Simulation summary

At the a calculation of effective masses (r²SCAN on HSE06's structure, without spin-orbit coupling) level, MgGaSiN3 (P21, no. 4) shows a holes' distance to the next band at their edge of 0.11 eV.
According to r²SCAN, KLiMgTe2 (I-4m2, no. 119) has a holes' distance to the next band at their edge of 0.76 eV.
At the a calculation of effective masses (r²SCAN on HSE06's structure, without spin-orbit coupling) level, BaLaScO4 (Pnma, no. 62) shows a holes' distance to the next band at their edge of 0.07 eV.
At the a calculation of effective masses (r²SCAN on HSE06's structure, without spin-orbit coupling) level, BeSiN2 (Pca21, no. 29) shows a holes' distance to the next band at their edge of 0.02 eV.